Calculated properties

Compound; Case; Theory; Remark; E(+1/0) − EV, with EV of amorphous La2O3 [eV]
O vacancy with extra NH, near the a-La2O3/a-SiO2 interface; a-La2O3 side of interface 1, d = 0.5 Å; DFT-HSE06; "one site in one model; a metastable level; the glass itself may hold the carrier; this method missed its lab check"; 0.98